{"formula": "AgAl₄", "sg": "R3̄m", "xc": "r²SCAN", "shear modulus [GPa]": 43, "E [GPa]": 112}
{"formula": "CaMgS2", "sg": "R-3m", "case": "temperature: 300", "xc": "Boltzmann equation in PET-MAD, on a structure that the potential relaxed and DFT didn't", "directionally averaged lattice contribution to the thermal conductivity at 300 K (MLFF + BTE) [W/m·K]": 9.52, "highest principal lattice thermal conductivity at 300 K from the Peierls–Boltzmann equation with a machine-learned force field [W/m·K]": 10.67, "lowest directional lattice thermal conductivity at 300 K from the Boltzmann transport equation with a machine-learning interatomic potential [W/m·K]": 8.95, "max/min LTC anisotropy at 300 K (MLIP-BTE)": 1.19, "average isotopically pure lattice thermal conductivity at 300 K (BTE, machine-learning potential) [W/m·K]": 9.89, "MLIP-BTE average phonon linewidth normalized by frequency at 300 K [%]": 1.36}
{"formula": "Li₂ScAg₁₁B₄", "sg": "P3̄m1", "xc": "GGA-PBEsol", "volume [A^3/atom]": 14.3}
{"formula": "Pt₉AuAs₂Se₆ (101)", "sg": "P1", "xc": "GGA-PBEsol", "surface energy [J/m2]": 1.06}